rVV10 gives hafnium tin platinum sulfide (HfSnPt2S8) (P2/m, monoclinic) a density of states within about 0.4 eV of the Fermi level of 0.200 states/eV per atom. N12 gives intermetallic Sc2HfZr3Al6 (C2, monoclinic) (Imm2 order with 33% unlike pairs) a density of states within about 0.4 eV of the Fermi level of 0.782 states/eV per atom. MACE-MPA-0 (machine-learned potential) predicts that Sc3NbMn4 (Pmmm) has a bulk modulus of 58 GPa. DFT (r2SCAN) gives intermetallic Ta5Nb2 (I4/mmm, tetragonal) a volume of 18.1 Å³ per atom. SevenNet-0+D3(BJ) (machine-learned potential) gives AlSeF (C2/m, monoclinic) an energy of formation of -1.82 eV per atom. r²SCAN+SOC predicts that intermetallic TaTiCo3Cu (R3m, rhombohedral) (+2.4% uniaxial strain along [0001], other dimensions held) has a density of states within about 0.2 eV of the Fermi level of 1.252 states/eV per atom, an energy relative to the unstrained cell of 8.635 meV/atom and a uniaxial stress, positive in tension of 8.764 GPa. DFT (PBEsol) predicts that calcium manganese bismuth oxide (Ca2MnBiO6) (C2/m, monoclinic) (-0.8% uniaxial strain along [010]) has a net moment of 0.27 μB per atom. PBEsol+DMFT predicts that intermetallic VCrPt6 (P4/mmm, tetragonal) (+0.75% biaxial strain in the (001) plane) has a largest lasting moment of a d shell in the paramagnet of 3.936 μB and a largest instantaneous moment of a d shell of 4.089 μB.